Simulation summary

Q: What does DFT (PBEsol) give for a 2D sheet of VNbTe₄?
A: The calculated energy gap is 0.00 eV.